First-principles data

| Compound | Space group | System | Theory | Remark | Result |
|---|---|---|---|---|---|
| Hf5 Pt3 | P-4m2 | +3% strain along the [001] axis, no transverse cell relaxation | PET-MAD-S 1.6 (machine-learned potential) | - | strain energy per atom 14.28 meV per atom; longitudinal stress in uniaxial tension (+) or compression (−) 7.952 GPa |
| Mg1 Se2 Zn1 | P-4m2 | +2.25% shear deformation between [100] and [001] | PET-MAD-S 1.6 (machine-learned potential) | - | strain energy per atom 1.399 meV per atom; tangential stress 0.754 GPa |
| Ba2Bi2O2S3 | C2/m | -0.75% biaxial strain in the (100) plane | CHGNet 0.3.0 (machine-learned potential) | - | strain energy per atom 0.244 meV per atom; direction-averaged in-plane stress σ_ip (positive for tension) -0.169 GPa |
| Au1 Ca1 Sb1 | P63mc | uniaxial strain ∥ [1-100]: -1.2% | PET-OMat-S (machine-learned potential) | - | strain energy per atom 0.918 meV per atom; longitudinal stress in uniaxial tension (+) or compression (−) -0.956 GPa |
| Ba4 Ge1 S4 Se4 Si1 | Pm | uniaxial strain ∥ [010]: +0.75% | DFT (PBEsol) | - | strain energy per atom 0.276 meV per atom; longitudinal stress in uniaxial tension (+) or compression (−) 0.416 GPa |
| Cd2 Mg1 S3 | P3m1 | (0001)-plane biaxial strain: -2% | r2SCAN meta-GGA | - | strain energy per atom 5.855 meV per atom; direction-averaged in-plane stress σ_ip (positive for tension) -1.944 GPa |
| tetragonal zircon BiVO4 | - | (001)-plane biaxial strain: -0.8% | DFT-LDA | - | strain energy per atom 1.173 meV per atom; direction-averaged in-plane stress σ_ip (positive for tension) -1.700 GPa |
| Al3 As4 B3 Sb2 | P3m1 | (0001)-plane biaxial strain: -1.5% | r2SCAN meta-GGA | - | strain energy per atom 5.266 meV per atom; direction-averaged in-plane stress σ_ip (positive for tension) -2.876 GPa |
| In2 Nb1 Rh4 Ta3 | Amm2 | (010)-plane biaxial strain: +1.6% | PET-OMAD-S (machine-learned potential) | - | strain energy per atom 6.432 meV per atom; direction-averaged in-plane stress σ_ip (positive for tension) 3.768 GPa |
| Ga1 Ge1 P1 | P3m1 | +3% shear deformation between [0001] and [11-20] | Hartree-Fock+SOC | - | strain energy per atom 3.823 meV per atom; tangential stress 1.841 GPa |
| Cd5 S3 Se2 | I-4m2 | uniaxial strain ∥ [001]: -2% | r2SCAN meta-GGA | - | strain energy per atom 0.795 meV per atom; longitudinal stress in uniaxial tension (+) or compression (−) -0.460 GPa |
| Ba2ScBiO6 | R-3 | +1% biaxial strain in the (0001) plane | mBEEF | - | strain energy per atom 2.138 meV per atom; direction-averaged in-plane stress σ_ip (positive for tension) 2.529 GPa |
| Bi2 S2 Te1 | C2/m | uniaxial strain ∥ [100]: -1.5% | r²SCAN+D3(BJ) | - | strain energy per atom 1.200 meV per atom; longitudinal stress in uniaxial tension (+) or compression (−) -0.875 GPa |
| As1 Ga3 In1 P1 Sb2 | Pmm2 | -3% strain along the [001] axis, no transverse cell relaxation | r²SCAN+D3(BJ)-ATM | - | strain energy per atom 7.367 meV per atom; longitudinal stress in uniaxial tension (+) or compression (−) -3.047 GPa |
| Ca1 Cl4 Cs1 Rb1 | I4mm | (001)-plane biaxial strain: +1.2% | DFT (PBEsol) | - | strain energy per atom 1.315 meV per atom; direction-averaged in-plane stress σ_ip (positive for tension) 0.508 GPa |
| Al1 N2 Sc1 | I41/amd | (110)-plane biaxial strain: -3% | r²SCAN+rVV10 | - | strain energy per atom 34.59 meV per atom; direction-averaged in-plane stress σ_ip (positive for tension) -19.14 GPa |
| In4Co4BiSb3 | P-43m | +1% uniaxial strain along [110] | PET-OMat-S (machine-learned potential) | - | strain energy per atom 0.532 meV per atom; longitudinal stress in uniaxial tension (+) or compression (−) 0.859 GPa |
| Rb2Cu2HfS4 | C222 | +3% uniaxial strain along [001], other dimensions held | r²SCAN+SOC | - | strain energy per atom 4.931 meV per atom; longitudinal stress in uniaxial tension (+) or compression (−) 2.105 GPa |
| graphite (C) | P63/mmc | uniaxial strain ∥ [1-100]: +1% | rVV10 | - | strain energy per atom 2.514 meV per atom; longitudinal stress in uniaxial tension (+) or compression (−) 10.01 GPa |
| zinc blende MgSe | - | (110)-plane biaxial strain: +2% | DFT (PBEsol) | - | strain energy per atom 4.849 meV per atom; direction-averaged in-plane stress σ_ip (positive for tension) 1.517 GPa |
| Mg1 S3 Se2 Zn4 | R3m | +3.6% strain along the [1-100] axis, no transverse cell relaxation | DFT (PBEsol) | - | strain energy per atom 8.869 meV per atom; longitudinal stress in uniaxial tension (+) or compression (−) 3.661 GPa |
| L12 Ag3In | - | +2.25% shear deformation between [001] and [110] | HISS | doubtful | strain energy per atom 1.616 meV per atom |
| As2 Ca3 P1 | P-62m | uniaxial strain ∥ [0001]: -0.75% | r2SCAN meta-GGA | - | strain energy per atom 0.442 meV per atom; longitudinal stress in uniaxial tension (+) or compression (−) -0.765 GPa |
| Y2ScInN4 | P4mm | +1% biaxial strain in the (001) plane | PET-MAD-S 1.6 (machine-learned potential) | - | strain energy per atom 2.645 meV per atom; direction-averaged in-plane stress σ_ip (positive for tension) 3.080 GPa |